DFT results

| Formula | Space group | System | Theory | Remark | Result |
|---|---|---|---|---|---|
| Ti2Ag2C | R-3m | - | MACE-MPA-0 (machine-learned potential) | - | elastic stiffness constant C44 37.64 GPa; Voigt-Reuss-Hill Poisson ratio ν_VRH 0.321; polycrystalline longitudinal sound velocity 4.754 km s⁻¹; transverse elastic wave velocity in the polycrystal 2.441 km s⁻¹; Debye temperature from elastic wave velocities 329.1 K |
| WSnS2Se2 | P-6m2 | - | BEEF-vdW | doubtful: it relaxed to a cell whose proportions differ from the given one's by over 8% | near-Fermi-level density of states (DOS, window half-width ≈ 0.2 eV) 0.322 states/eV per atom |
| La3Ni2Au | P4/mmm | - | DFT-r2SCAN | - | minimum optical phonon frequency ω_min at the Γ point (imaginary modes negative) 11.50 1/cm |
| Ag3AlGa2O6 | C2/m | on the lattice of Na3AlGa2O6 | DFT-HSE06 | - | theoretical minimum direct band gap 2.416 eV |